DFT results

With LDA, we obtain for a sheet of Sb2SeTe2 [R3m] (2 layers) (remark: doubtful) an ionization energy of 5.50 eV.